Simulation summary

Crystal & Space group & System & Theory & Remark & Result \\
\hline
polar orthorhombic (Pca21) Hf0.5Zr0.5O2 with Sn on 12.5% of the cation sites & - & stress-free, one quasi-random Hf14Zr14Sn4O64 cell & r2SCAN+rVV10 & - & mean strain-clamped static permittivity, electronic plus ionic 22.9; clamped static relative permittivity along a (long axis) 19.2; static dielectric constant along b at fixed strain 24.2; static dielectric tensor component ε33 at fixed strain, with 3 along the polar axis c 25.4 \\
diamond cubic Si & Fd-3m, no. 227 & nickel at an interstitial site complexed with a substitutional aluminum atom, charge 0, spin 1/2, about Cs symmetry, nucleus: Al with 1 Ni at 2.36 Å and 4 Si at 2.39 to 2.56 Å, part of the defect, 2.36 Å from the atom with the most spin & DD-PBE0 on HSE06 geometries & the isotropic part lacks core polarization & ²⁷Al Fermi contact coupling A_iso 4.66 MHz; ²⁷Al anisotropic hyperfine constant b (A∥ = a + 2b) 12.9 MHz \\
m-HfO2 & - & carbon at an interstitial site, net spin 0 μB at charge 0 and 1 μB at charge -1, in a metastable form at charge 0 & HISS & a lower electronic state was found; one charge is never the lowest (negative U); such values missed their lab check & relaxation energy in charge state 0, from the equilibrium geometry of charge state -1 1.63 eV; electron–phonon coupling strength (Huang–Rhys factor) in charge state 0, from the geometry of charge state -1 45; effective phonon frequency ħΩ for charge state 0 in the 0/-1 configuration coordinate diagram 33 meV; relaxation energy in charge state -1, from the equilibrium geometry of charge state 0 1.53 eV; electron–phonon coupling strength (Huang–Rhys factor) in charge state -1, from the geometry of charge state 0 39; effective phonon frequency ħΩ for charge state -1 in the 0/-1 configuration coordinate diagram 35 meV \\
free-standing (0001) film of 4 cation layers cut from hexagonal (P-3m1) La2O3 & - & indexed on a 3.9 × 3.9 × 6.1 Å cell, in-plane lattice relaxed, with areas as cut, bare & PBEsol on r2SCAN+rVV10 geometries & not checked against measurements & specific surface energy (mean of both faces) 0.70 J m-2; energy relative to the bulk hexagonal (P-3m1) phase 293.3 meV per cation; vacuum-level difference ΔE_vac between the two sides (absolute value) 0.01 eV \\
amorphous phase of InGaZnO4 (3 K/ps quench) & - & O atom (bonded to 2 Ga and 1 Zn; 3.08 Å from the defect) at an O vacancy (charge +2; the missing O was bonded to 1 In, 2 Ga and 1 Zn; nearest metals In at 2.2 Å, Zn at 2.4 Å, Ga at 2.5 Å, Ga at 2.8 Å and In at 3.1 Å) & HSE06 on r2SCAN geometries & such values missed their lab check; a learned potential made the glass; the sign means little, as η is near 1 & C_Q (e²qQ/h) of ¹⁷O -6.09 MHz \\
the gas-phase reaction Ru(PF3)3 → Ru(PF3)2 + PF3 & - & - & ωB97M(2)//PBE0-D3(BJ) & this method missed its lab check; a ground state's spin is unsure & bond strength as the dissociation enthalpy at T = 298 K 163.6 kJ mol⁻¹ \\
gas-phase reaction SiH3(iBu) → SiH3 + iBu & - & - & ωB97M-V//PBE0-D3(BJ) & - & bond strength as the dissociation enthalpy at T = 298 K 361.0 kJ mol⁻¹; Gibbs free energy change of the reaction at 298 K and 1 bar 310 kJ mol⁻¹; Gibbs free energy change of the reaction at 500 K and 1 bar 274 kJ mol⁻¹; Gibbs free energy change of the reaction at 700 K and 1 bar 238 kJ mol⁻¹ \\
gas-phase reaction B(NHtBu)3 → B(NH2)(NHtBu)2 + Me2C=CH2 & - & - & ωB97M(2)//PBE0-D3(BJ) & not checked against measurements & ΔrH(298 K) 59.5 kJ mol⁻¹ \\
tetragonal (P42/nmc) ZrO2 with Ca on 3.12% of the cation sites and Ta on 6.25% of the cation sites & - & stress-free, one quasi-random Zr29Ta2CaO64 cell & r2SCAN+rVV10 & not checked against measurements & mean electronic dielectric constant 5.10 \\
ZnSe & F-43m, no. 216 & Se vacancy at the (111) coherent twin boundary, a rotation twin, charge 0 & DFT-r2SCAN & - & ΔV_rel at a site remote from the fault plane -14.5 Å³ \\
amorphous mixed oxide of indium, gallium and zinc in the atomic proportions 1:1:2 & - & Zn atom (bonded to 4 O at 1.92 to 2.15 Å), defect-free, quenched sample 5 & DFT-r2SCAN & such values missed their lab check; a learned potential made the glass & ⁶⁷Zn quadrupole coupling C_Q (eQV_zz/h) -22.9 MHz; η (EFG) 0.40 \\
gas-phase reaction ReF3 → ReF2 + F & - & - & a collision-limit estimate on ωB97M(2)//PBE0-D3(BJ) & not checked against measurements & log10 of the upper limit to the high-pressure-limit rate constant (s⁻¹) at 200 °C -32.3; log10 of the upper limit to the high-pressure-limit rate constant (s⁻¹) at 300 °C -23.7; log10 of the upper limit to the high-pressure-limit rate constant (s⁻¹) at 400 °C -17.7 \\